Calculated properties

With r²SCAN, we obtain for an O atom (bonded to 2 In, 1 Ga and 1 Zn; to 1 In, 1 Ga and 1 Zn without the defect; 2.93 Å from the defect) at an O vacancy (charge 0; the missing O was bonded to 1 Ga and 2 Zn; nearest metals Ga at 1.5 Å, Zn at 1.5 Å, Zn at 2.2 Å, Ga at 3.2 Å and Ga at 3.6 Å) in amorphous InGaZnO4 (a-InGaZnO4) (remark: such values missed their lab check; a learned potential made the glass) a ¹⁷O NMR quadrupolar coupling parameter C_Q of 2.25 MHz and an asymmetry parameter η of the electric field gradient tensor of 0.86.